tetragonal MoO2(100) slab, 7.0 Å film by GGA-PBE => spin polarisation near the Fermi level 4.84 %
MoTe2, sheet by GGA-PBE => lattice constant a 3.546 Å, out-of-plane distance between the outermost atoms 3.612 Å